With r2SCAN with the gap of HSE06, with independent particles, we obtain for AgBiTi2O6 (R3) a film extinction coefficient at 633 nm of 0.00 and a n_film(633 nm) of 2.48. Calculations on TlLaHg6Ti8O24 (Pm-3) with r2SCAN+rVV10 with the gap of HSE06, with independent particles yield a film extinction coefficient at 633 nm of 0.00 and a n_film(633 nm) of 2.83. Calculations on Pb2TiSnO6 (P4mm) with r2SCAN with the gap of HSE06, with independent particles yield a film extinction coefficient at 633 nm of 0.00 and a n_film(633 nm) of 2.42. With r2SCAN with the gap of HSE06, with independent particles, we obtain for CaTi2SnO6 (Pmc21) a film extinction coefficient at 633 nm of 0.00 and a n_film(633 nm) of 2.47. Calculations on TlBiTiSnO6 (R3m) with r2SCAN with the gap of HSE06, with independent particles yield a film extinction coefficient at 633 nm of 0.00 and a n_film(633 nm) of 2.41. Calculations on Ti3SnO7 (P-1) with r2SCAN with the gap of HSE06, with independent particles yield a film extinction coefficient at 633 nm of 0.00 and a n_film(633 nm) of 2.50. Calculations on TlBiTi2O6 (R3m) with r2SCAN with the gap of HSE06, with independent particles yield a film extinction coefficient at 633 nm of 0.00 and a n_film(633 nm) of 2.63. With r2SCAN with the gap of HSE06, with independent particles, we obtain for Zn2WMo2O8 (Cmc21) a film extinction coefficient at 633 nm of 0.00 and a n_film(633 nm) of 2.65. Calculations on B6Sb (R-3m) with r2SCAN+rVV10 with the gap of HSE06, with independent particles yield a film extinction coefficient at 633 nm of 0.00 and a n_film(633 nm) of 2.92. With r2SCAN with the gap of HSE06, with independent particles, we obtain for orthorhombic bismuth titanate (Aea2) a film extinction coefficient at 633 nm of 0.00 and a n_film(633 nm) of 2.43. With r2SCAN with the gap of HSE06, with independent particles, we obtain for Zn2BeTe3 (Cmc21) a film extinction coefficient at 633 nm of 0.00 and a n_film(633 nm) of 2.85. With r2SCAN with the gap of HSE06, with independent particles, we obtain for baddeleyite-type titanium dioxide (P21/c) a film extinction coefficient at 633 nm of 0.00 and a n_film(633 nm) of 2.54.